Formula	System	Method	Remark	Relative stability of the Mg_Cu–V_Cu pair (energy above the most stable Mg state there) [eV]	Energy of interstitial or interstitialcy Mg above the most favourable Mg configuration there [eV]
interfacial diffusion of Mg at the Cu(111)/α-quartz SiO2(0001) coincidence interface with O termination	near-coincidence 4:1 cell, rotated through 0°, SiO2 layer under 2.8% and 2.8% in-plane strain	DFT-PBEsol	the same calculation in r2SCAN missed its lab check; an idealized interface	0.00	0.66